Computed values

At the GLLB-SC level, Li2Si2O5 (lithium disilicate) [Ccc2] (+3% biaxial strain parallel to (001)) shows a conduction-band effective mass of 0.60 m0.

According to HSE06@PBE, ordered Ge1.5Si1.5N4 [Cc] (-1% biaxial strain parallel to (100)) has a calculated VBM–CBM gap of 5.0 eV.

According to PET-MAD-S 1.6 (machine-learned potential), ordered Hf0.5Ti0.5O2 [C2/m] (+6.75% shear, axes [010] and [001]) has a total energy per atom referenced to zero strain of 7.956 meV/atom and a shear component of the stress tensor of 3.034 GPa.

At the r2SCAN level, Au4 O1 S1 [P-43m] shows an atomic volume of 21 Å³ per atom.